- GeSiC in P-3m1: PET-OMat-S (machine-learned potential) minimum optical phonon frequency ω_min at the Γ point (imaginary modes negative) 109.4 cm^-1